At the HSE06 level, Sr2Te7O16 (#143) shows an E_f of -1.22 eV per atom.

According to r2SCAN, L10-ordered MnIr has an ωp,min over all directions of 4.18 eV, a largest principal value of the plasma frequency tensor of 5.54 eV, an intraband plasma frequency for a-axis polarisation of 5.54 eV, a plasma frequency along the b axis of 5.54 eV, a ħω_p,c of 4.18 eV and a root mean square Fermi velocity of 5.42 10⁵ m/s.

According to r2SCAN, Be4B6O13 (#217) has a shear elastic modulus of 148 GPa and a Young's modulus of 360 GPa.

At the r2SCAN level, TiTaB2 (#47) shows a shear elastic modulus of 205 GPa and a Young's modulus of 482 GPa.

At the at 0 K, r2SCAN level, GaPSe4 (#82) shows a maximum rij^S of 6.49 pm/V, a maximum clamped n³r/ε (ε along the applied field) of 11.83 pm/V and a clamped Pockels figure of merit n³r maximised over direction of 104.3 pm/V.

According to r2SCAN, LaBiHf2O7 (#78) has a cell volume per atom of 14.3 Å^3/atom.

At the r2SCAN+D4 level, Mg2Hf2Te4IBr3 (P3m1) shows a bulk modulus of 20 GPa.

According to DD-r2SCANH with spin-orbit coupling, HfSnO4 (#65) has a difference between the lowest direct and fundamental band gaps (E_dir − Eg) in DD-r2SCANH of 0.00 eV.

According to r2SCAN, CrMnSi4 (C222) has a shear elastic modulus of 143 GPa and a Young's modulus of 348 GPa.

At the r2SCAN level, Re2IrB6 (Cmcm) shows a density ρ of 12.73 g/cc, an atomization energy per atom of 6.93 eV per atom and a density of states at the Fermi energy of 0.256 per eV per atom.

According to r2SCAN, NiSn2 (#225) has a cell volume per atom of 20.1 Å^3/atom.

According to r2SCAN, pyrochlore yttrium zirconate has a density ρ of 5.43 g/cc, an energy relative to competing phases of 55 meV atom⁻¹ and an atomization energy per atom of 7.37 eV per atom.